Computed values

H3PO2 in C2 | r2SCAN, static, by perturbation theory | powder-averaged static d: 0.78 pm/V | largest static d for like polarisations: 1.16 pm/V
SnZn4S6 in C222 | r2SCAN, static, by perturbation theory | powder-averaged static d: 14.21 pm/V | largest static d for like polarisations: 19.42 pm/V
HgAl2Te4 in Pc | r2SCAN, static, by perturbation theory | powder-averaged static d: 43.32 pm/V | largest static d for like polarisations: 87.78 pm/V
BeHgTe2 in I-42d | r2SCAN, static, by perturbation theory | powder-averaged static d: 80.13 pm/V | largest static d for like polarisations: 109.47 pm/V
VHfBiO6 in P21212 | r2SCAN, static, by perturbation theory | powder-averaged static d: 5.03 pm/V | largest static d for like polarisations: 6.87 pm/V
NbO2I in Ama2 | r2SCAN, static, by perturbation theory | powder-averaged static d: 15.87 pm/V | largest static d for like polarisations: 34.37 pm/V
V2PbSrLi2O8 in P-4 | r2SCAN, static, by perturbation theory | powder-averaged static d: 5.46 pm/V | largest static d for like polarisations: 7.46 pm/V
BiNaP2Se6 in P21 | r2SCAN, static, by perturbation theory | powder-averaged static d: 18.70 pm/V | largest static d for like polarisations: 41.86 pm/V
CdNaBS3 in Cc | r2SCAN, static, by perturbation theory | powder-averaged static d: 11.95 pm/V | largest static d for like polarisations: 23.12 pm/V
Cs2Te2S in Cc | r2SCAN, static, by perturbation theory | powder-averaged static d: 403.05 pm/V | largest static d for like polarisations: 936.27 pm/V
KBiP2Se6 in P21 | r2SCAN, static, by perturbation theory | powder-averaged static d: 36.37 pm/V | largest static d for like polarisations: 81.25 pm/V